Simulation summary

Within DFT-HSE06, Zr on Ga's site next to interstitial O in beta-Ga2O3 (C2/m) (charge 0, spin 1/2, on the Ga site with 6 O at a mean 2.00 Å, about C1 symmetry, nucleus: Ga with 6 O at 1.86 to 2.18 Å, 3.35 Å from the atom with the most spin) (remark: this charge is never the stable one; the isotropic part lacks core polarization) is found to have a principal ⁶⁹Ga hyperfine value (smallest in size) of -27.9 MHz, a principal ⁶⁹Ga hyperfine value (middle in size) of -30.5 MHz and a principal ⁶⁹Ga hyperfine value (largest in size) of -30.7 MHz.
A pair made of Li substituting for Ga and Mn substituting for Ga in GaN (gallium mononitride) (charge 0, spin 1, about Cs symmetry, nucleus: Ga with 4 N at 1.87 to 2.04 Å, 3.21 Å from the atom with the most spin, mean of 2 alike) was studied in DFT-HSE06 (remark: the isotropic part lacks core polarization), where its principal ⁶⁹Ga hyperfine value (smallest in size) equals 21.8 MHz, its principal ⁶⁹Ga hyperfine value (middle in size) equals 22.1 MHz and its principal ⁶⁹Ga hyperfine value (largest in size) equals 27.1 MHz.